Computed values

We ran PBEsol + non-self-consistent spin-orbit coupling on rescaled r2SCAN geometries on an unsupported (0001) film with a thickness of 1.12 nm, made of Re (P63/mmc) (5-atomic-layer-thick film) and found that its density of states at the Fermi level is 0.778 states/(eV atom).
When an O atom (neighbours Ga at 1.93 Å (which has 4 O), Ga at 1.93 Å (4 O), Zn at 1.99 Å (4 O), Zn at 2.20 Å (4 O); 2.36 Å from the defect) at an O vacancy (charge +2; the missing O was bonded to 1 In, 2 Ga and 1 Zn; nearest metals In at 2.2 Å, Ga at 2.3 Å, Ga at 2.3 Å, Zn at 2.4 Å and Ga at 3.2 Å) in amorphous InGaZnO_x (In/Ga/Zn molar ratio 1/2/1) is calculated with r2SCAN with a full core hole (remark: such values missed their lab check; a learned potential made the glass; includes a lasting rearrangement of the glass), the shift of the onset of the O K-edge absorption (relative to the same atom without the defect) is 0.33 eV and the shift of the centroid of the O K-edge absorption (relative to the same atom without the defect) is -0.46 eV.
We ran r2SCAN+rVV10 with HSE06 band edges on interstitial K in rhombohedral Bi2Se3 (remark: a lower state may be missing; this method missed its lab check) and found that its highest stable charge is 1 e and its lowest stable charge is 0.00 e.
We ran RPBE//r2SCAN+rVV10 on a neutral C atom on Si's site in 2×1 reconstruction of the clean Si(001) surface (2.36 nm² surface cell) (remark: r2SCAN+rVV10 missed its lab check) and found that its segregation energy from the ninth atomic layer to the second atomic layer (negative if favourable) is -0.26 eV.
When GeH4 adsorbed on Ge(100)-(2×1), with one OH and one H on each dimer, and every OH on the same side of the row (coverage 0.78 per nm², intact) is calculated with ωB97M-V//r2SCAN+rVV10 (remark: not checked against measurements), the adsorption energy (negative if bound) is -0.33 eV.
We ran DD-r2SCAN on a complex of substitutional Y on the Hf site and an O vacancy defect in HfZrO4 (Pc) (chemically ordered alloy, most stable configuration at every charge state) (remark: not checked against measurements) and found that its lowest principal value of the elastic dipole (positive if it expands the crystal) (charge -1, Fermi level at the valence band top) is 4.5 eV, its middle principal value of the elastic dipole (positive if it expands the crystal) (charge -1, Fermi level at the valence band top) is 7.6 eV and its highest principal value of the elastic dipole (positive if it expands the crystal) (charge -1, Fermi level at the valence band top) is 11.0 eV.
When a complex of substitutional Zn on the Sn site and interstitial H in rutile SnO2 (charge 0, spin 1/2, about C1 symmetry, nucleus: Sn with 6 O at 1.99 to 2.16 Å, 2.16 Å from the atom with the most spin) is calculated with DD-PBE0 on HSE06 geometries, the net spin on the atom (in its Voronoi cell) is -0.006 electrons.
We ran r2SCAN with semicore states on an In atom (bonded to 6 O at 2.05 to 2.40 Å) in amorphous InGaZnO_x (In/Ga/Zn molar ratio 5/1/6) (defect-free, melt-quenched sample 6) (remark: such values missed their lab check, which had only other elements; a learned potential made the glass) and found that its quadrupole coupling C_Q of ¹¹⁵In is -333 MHz.
We ran r2SCAN+rVV10//rev-vdW-DF2 on the reaction Ru(CH2CHCH2)2(cod)* + O* → Ru(CH2CHCH2)(cod)* + CH2CHCH2O* on Ru(0001) precovered with 7.5 O per nm² (1.59 nm² cell, cod: 1,5-cyclooctadiene) (remark: the same calculation in rev-vdW-DF2 missed its lab check on clean surfaces' barriers; the barrier may be too high, as the path starts above the reactants' lowest state; only an estimate, as no saddle converged) and found that its activation barrier from the separately adsorbed reactants is 1.82 eV.
We ran r²SCAN on Σ3 (112)[1-10] symmetric tilt grain-boundary diffusion of interstitial B in CsCl-type NiAl (remark: not checked against measurements) and found that its segregation energy from the same defect in bulk NiAl (negative if bound) is -1.83 eV.
When an additional B atom in a-Ti37Al27C36 (in one cell, at the most stable site, with nearby atoms C 1.53, C 1.68, Ti 2.23, Ti 2.32, Ti 2.38, Ti 2.40, Ti 2.41, Ti 2.54, Ti 2.66 Å away) is calculated with r²SCAN (remark: a most stable site has a host atom moved to another place, and a lower one may have been missed; a learned potential made the glass), the Bader charge of B is 0.15 e, the rough partial volume of B is 4.0 Å³ and the largest displacement of a host atom (one of C) is 2.07 Å.
When the reaction Ga-O + H2S → Ga-SH + H-O of one molecule with one Ga-O bond in a-Ga2O3 (attack at the Ga of one GaO5 unit, 1.85 Å bond taken as typical, leaving O shared by 2 Ga with a bridging angle of 126°) is calculated with r2SCAN+rVV10 (remark: a learned potential made the glass; other bonds change too; the attacked bond doesn't fully break), the zero-point correction to the reaction energy (from the free gas and the empty glass) is 0.19 eV.
We ran RPBE on r2SCAN geometries on Sc diffusing by the vacancy mechanism in RuSi (Pm-3m) (Ru-substitutional, in a pair with V_Ru, rich limits at Δμi = 0 or zero vacancy formation energy, whichever is reached first, without other compounds) (remark: the same calculation in r2SCAN missed its lab check; may not be converged with the cell's size; an upper bound; diffusion in real samples may be far faster) and found that its activation energy of diffusion with equilibrium vacancies (Ru-rich) is 4.06 eV and its activation energy of diffusion with equilibrium vacancies (Si-rich) is 3.59 eV.
We ran HSE06 at r2SCAN's lattice on interstitial F next to interstitial F in wurtzite GaN (P63mc) (charge -1, Cs symmetry, local vibrational mode: the 3rd highest of 4 found about its light atoms, shared by the defect's F and F, in a phonon gap) (remark: its lab check passed, but had no case like this) and found that its harmonic wavenumber is 417 cm-1.
When a-In-Mg-O (In:Mg = 5:1) containing an H_i defect (145-atom cell, configuration 1) is calculated with HSE06 (relaxed in HSE06) (remark: a learned potential made the glass; the activation energy is too high, to judge by measurements on In-Ga-Zn oxides), the long-range migration barrier from the deepest site (charge +1) is 1.32 eV.
We ran HSE06 on a Ge vacancy defect in alpha-quartz GeO2 (P3121) (μ_tot(q = -3) = 1 μB, μ_tot(q = -4) = 0 μB) (remark: one charge is never the lowest (negative U); an unsure charge correction; one vibration describes it poorly; from an extrapolated curve; such values missed their lab check) and found that its Huang Rhys factor (charge -3, from the geometry of charge -4) is 140.
When the reaction Co(acac)2* → Co(CH3C(O)CHC(CH2)O)(acac)* + H* on Co/Si-terminated CoSi(100) precovered with 14.1 Si per nm² (1.56 nm² cell, acac: acetylacetonate) is calculated with harmonic transition-state theory on r2SCAN+rVV10//rev-vdW-DF2 (remark: the same calculation in rev-vdW-DF2 missed its lab check on clean surfaces' barriers; the surface itself rearranges; an adsorbed state may be short-lived; the slab's lower magnetic state isn't used; may be too fast, as any rise to the separated fragments isn't counted; may be bound too weakly, as this method favours another spin), the log10 of the forward rate constant in s⁻¹ (200 °C) is 1.2, the log10 of the forward rate constant in s⁻¹ (300 °C) is 3.1 and the log10 of the forward rate constant in s⁻¹ (400 °C) is 4.4.
When the gas-phase ligand exchange SiH2I2 + SiH2I2 → SiHI3 + SiH3I is calculated with transition-state theory with Eckart tunneling on ωB97M-V//ωB97X-D3(BJ) (remark: not checked against measurements), the log10 of the reaction probability per collision (100 °C, high-pressure limit) is -29.3, the log10 of the reaction probability per collision (200 °C, high-pressure limit) is -24.2, the log10 of the reaction probability per collision (300 °C, high-pressure limit) is -21.0 and the log10 of the reaction probability per collision (400 °C, high-pressure limit) is -18.6.
When an O vacancy near the interface of amorphous SiO2 on monolayer MoS2 (1.8 Å into the a-SiO2 from interface 1) is calculated with HSE06+D3(BJ) (remark: one site in one model; one charge is only metastable; includes a wider rearrangement of the stack; this method missed its lab check), the transition level above valence band of monolayer MoS2 (+1/0) is -0.38 eV.
We ran HSE06 on Ga on Zr's site next to N on O's site in monoclinic ZrO2 (P21/c) (charge -1, spin 1/2, on the O site with 3 Zr at a mean 2.09 Å, about C1 symmetry, nucleus: Zr with 6 O at 2.04 to 2.27 Å and 1 N at 2.20 Å, 2.2 Å from the atom with the most spin) (remark: this charge is never the stable one) and found that its quadrupole coupling eQVzz/h of ⁹¹Zr is -21.5 MHz, its field-gradient asymmetry η is 0.67, its net spin on the atom (in its Voronoi cell) is -0.001 electrons, its net s spin on the atom (in its PAW sphere) is -0.003 electrons, its net d spin on the atom (in its PAW sphere) is -0.004 electrons and its net f spin on the atom (in its PAW sphere) is 0.001 electrons.
We ran LAK on r2SCAN geometries on an O atom (bonded to 2 In and 2 Zn; 3.40 Å from the defect) at interstitial H (charge +1; as a hydroxyl; nearest metals Zn at 2.6 Å, In at 2.6 Å, In at 2.7 Å, In at 2.7 Å and In at 2.8 Å) in amorphous InGaZnO_x (In/Ga/Zn molar ratio 5/1/3) (remark: such values missed their lab check; a learned potential made the glass) and found that its quadrupole coupling C_Q of ¹⁷O is -1.06 MHz.
We ran PBEsol ΔSCF on r2SCAN+rVV10 geometries on an I atom (bonded to Si of the surface) of reacted SiH2I2 (split into H2ISi (on N and Si) and I (on Si)) on clean β-Si3N4(0001) slab (areal coverage of 0.67 per square nanometer) (remark: its lab check passed, but had no case like this; the surface is metastable, as it has a lower form; other products may be lower) and found that its core-level I 3d5/2 binding energy (from the vacuum level of the adsorbate-free surface, calibrated to one measured line) is 625.47 eV.
We ran r²SCAN on substitutional B on the La site in rhombohedral perovskite LaAlO3 and found that its Bader charge of the B atom (defect charge 0) is 2.39 e and its Bader charge of the B atom (defect charge -2) is 0.86 e.
When an O atom (bonded to 2 In and 1 Zn; to 2 In, 1 Ga and 1 Zn without the defect; 3.11 Å from the defect) at interstitial H (charge -1; as H on metal; nearest metals Ga at 1.6 Å, Ga at 1.9 Å, Zn at 3.1 Å, In at 3.1 Å and Ga at 3.4 Å) in amorphous In-Ga-Zn oxide (In:Ga:Zn = 2:1:2) is calculated with r²SCAN (remark: such values missed their lab check; a learned potential made the glass; usually not the lowest form at this charge; includes a lasting rearrangement of the glass), the quadrupole coupling C_Q of ¹⁷O is 4.72 MHz and the field-gradient asymmetry η is 0.40.